SSe2Si2Te (Cm, #8) | DFT (LDA) | mixing enthalpy with respect to Cm Si2SSe3 and Cm Si2STe3 11.03 meV/atom